Q: What does DD-PBE0 on HSE06 geometries give for the titanium–yttrium complex (Ti_Hf–Y_Hf) in zircon-type hafnium orthosilicate (charge 0, spin 1/2, about C1 symmetry, nucleus: Ti with 8 O at 1.96 to 2.57 Å, part of the defect, 2.18 Å from the atom with the most spin) (remark: not checked against measurements)?
A: The ⁴⁷Ti QCC is 29.9 MHz.